Computed values

SiBr adsorbed on Si-terminated C54-TiSi2(111) by rev-vdW-DF2 (remark: this method missed its lab check) => formation energy (gas-phase references: SiH4, HBr, H2) -1.09 eV